Computed values

compound & space group & theory & room-temperature resistivity [μΩ cm] \\
\hline
Y$_3$Ru$_2$Zn & P4/mmm & DFT (PBEsol) & 17.0 \\